Calculated properties

LiRh3 (space group Imm2) | r²SCAN + SOC + Boltzmann transport (remark: the same calculation in r2SCAN missed its lab check) | phonon-limited resistivity at 673 K (along a): 18.0 μΩ cm | phonon-limited resistivity at 673 K (along b): 47.3 μΩ cm | phonon-limited resistivity at 673 K (along c): 29.5 μΩ cm | phonon-limited resistivity at 673 K (averaged over directions): 27.1 μΩ cm
Nb5B6 (space group Cmmm), with the a axis shorter than b | RPBE + Boltzmann transport (remark: the same calculation in r2SCAN missed its lab check) | phonon-limited resistivity at 673 K (along a): 31.5 μΩ cm | phonon-limited resistivity at 673 K (along b): 35.7 μΩ cm | phonon-limited resistivity at 673 K (along c): 39.8 μΩ cm | phonon-limited resistivity at 673 K (averaged over directions): 35.3 μΩ cm
Lu2Ni2Al (space group Immm) | r²SCAN + SOC + Boltzmann transport (remark: the same calculation in r2SCAN missed its lab check) | phonon-limited resistivity at 673 K (along a): 26.7 μΩ cm | phonon-limited resistivity at 673 K (along b): 113 μΩ cm | phonon-limited resistivity at 673 K (along c): 57.0 μΩ cm | phonon-limited resistivity at 673 K (averaged over directions): 46.9 μΩ cm
Ca2Pt2Cd (space group Immm) | r²SCAN + SOC + Boltzmann transport (remark: the same calculation in r2SCAN missed its lab check) | phonon-limited resistivity at 673 K (along a): 22.5 μΩ cm | phonon-limited resistivity at 673 K (along b): 31.7 μΩ cm | phonon-limited resistivity at 673 K (along c): 34.9 μΩ cm | phonon-limited resistivity at 673 K (averaged over directions): 28.7 μΩ cm